First-principles data

Compound & Space group & Case & Method & Remark & Result \\
\hline
dimolybdenum carbide & #60 & sodium dopant on a molybdenum site (NaMo), chemical potentials bounded by the elemental phases or spontaneous vacancy formation, competing compounds not considered & optB86b-vdW on r²SCAN geometries & not checked against measurements & solution energy of Na under Mo-rich conditions, relative to bulk Na 2.63 eV; solution energy of Na under C-rich conditions, relative to bulk Na 2.35 eV \\
Ta5N6 & #193 & interstitial oxygen atom (O_i), most favorable position, O surrounded by 3 Ta and 4 N atoms, with respect to O in gaseous O2 & DFT-r2SCAN & not checked against measurements; the real crystal is probably full of vacancies, unlike this ideal one & solution energy without ZPE correction 0.68 eV; dissolution energy including zero-point vibrational energy 0.74 eV \\
single interstitial Rh atom in a-Na2Si2O5 & - & charge state +3, EF at midgap, averaged over the lowest-energy site of each cell & r²SCAN+rVV10 on r²SCAN geometries & not checked against measurements; a learned potential made the glass & solution energy with respect to elemental bulk Rh 4.76 eV; solution energy relative to a free Rh atom -1.02 eV \\
vanadium aluminum carbide & #194 & interstitial chlorine atom (Cl_i), lowest-energy site, Cl coordinated by 3 Al and 2 V, Cl from HCl with H2 as by-product & r²SCAN+rVV10 on rescaled r²SCAN geometries & not checked against measurements & solution energy without ZPE correction 4.05 eV; impurity solution energy after r2SCAN zero-point correction 4.06 eV \\
zirconium disilicide & #63 & interstitial rhodium atom (Rh_i) & RPBE on r²SCAN geometries & not checked against measurements & Rh defect formation energy (reference: elemental bulk Rh) -1.17 eV \\
CaMgSi2O6 in the amorphous state & - & one triplet O2 molecule, min.-energy site, 1 cell, d(center–nearest atom) = 1.71 Å in pristine glass, min. contact d(O···Ca) = 2.46 Å & r²SCAN+rVV10 & not checked against measurements; a learned potential made the glass; bonds of the glass change; the search can miss sites where the gas takes an electron or reacts & incorporation energy E_inc (free-gas reference, negative means bound) 0.33 eV; zero-point energy (ZPE) contribution to the energy of solution 0.04 eV \\
an extra Pt atom in fluorosilicate glass (SiOF) with 7% F & - & charge +2, Fermi level at mid-gap, mean over cells' lowest sites & PBEsol on r²SCAN geometries & not checked against measurements; the glass is a bond-switching model & solution energy with respect to elemental bulk Pt 6.92 eV; solution energy relative to a free Pt atom 0.50 eV \\
IrAl & Pm-3m & interstitial Br, most stable site, Br taken from Br2 gas & PBEsol on rescaled r²SCAN geometries & not checked against measurements; the real crystal is probably full of vacancies, unlike this ideal one; the small cell strains the interstitial, raising its energy & solution energy without ZPE correction 10.11 eV; impurity solution energy after r2SCAN zero-point correction 10.15 eV \\
Nb4N3 & #139 & F bound to the N vacancy, energetically preferred N site, F adjacent to 6 Nb, includes forming the vacancy, F2 gas as the fluorine source, removed atom going to pure nitrogen & RPBE on rescaled r²SCAN geometries & not checked against measurements & solution energy without ZPE correction 0.25 eV; impurity solution energy after r2SCAN zero-point correction 0.27 eV \\
one Rh interstitial in phosphorus-doped silica glass with one P per eight Si & - & charge state +1, EF at midgap, averaged over the lowest-energy site of each cell & HSE06 on r²SCAN geometries & not checked against measurements; the glass is a bond-switching model & solution energy relative to a free Rh atom -2.03 eV \\
purple plague & #225 & calcium dopant on an aluminum site (CaAl), chemical potentials bounded by the elemental phases or spontaneous vacancy formation, competing compounds not considered & DFT-r2SCAN & not checked against measurements; may not be converged with the cell's size & solution energy of Ca under Au-rich conditions, relative to bulk Ca 0.09 eV; solution energy of Ca under Al-rich conditions, relative to bulk Ca 0.81 eV \\
trinickel silicide & #221 & hafnium dopant on a silicon site (HfSi), chemical potentials bounded by the elemental phases or spontaneous vacancy formation, competing compounds not considered & optB86b-vdW on r²SCAN geometries & not checked against measurements & solution energy of Hf under Ni-rich conditions, relative to bulk Hf -1.49 eV; solution energy of Hf under Si-rich conditions, relative to bulk Hf 0.31 eV \\
TiAlN2 & #141 & chromium dopant on a titanium site (CrTi), chemically ordered alloy & DFT-r2SCAN & not checked against measurements & solution energy of Cr relative to bulk Cr and bulk Ti 1.87 eV \\
rhodium aluminide & #221 & nickel dopant on an aluminum site (NiAl), chemical potentials bounded by the elemental phases or spontaneous vacancy formation, competing compounds not considered & PBEsol on r²SCAN geometries & not checked against measurements & solution energy of Ni under Rh-rich conditions, relative to bulk Ni -0.47 eV; solution energy of Ni under Al-rich conditions, relative to bulk Ni 1.47 eV \\
single interstitial Ag atom in a-La2O3 & - & for q = 0, averaged over cells with only the lowest-energy site of each counted & DFT-r2SCAN & not checked against measurements; a learned potential made the glass; the glass settled further in some cells & solution energy with respect to elemental bulk Ag 1.74 eV; solution energy relative to a free Ag atom -1.13 eV \\
an extra Ta atom in amorphous Ta50Si20N30 & - & relaxed from the largest voids, mean over sites & DFT-r2SCAN & not checked against measurements; a learned potential made the glass; an estimate, as the glass settled further at some sites & solution energy with respect to elemental bulk Ta 0.15 eV \\